Computed values

With PET-OMat-S (machine-learned potential), we obtain for Zr3Pt2NiSi3 in P3m1 a lowest optical phonon frequency at Γ (imaginary shown as negative) of 74.36 cm^-1.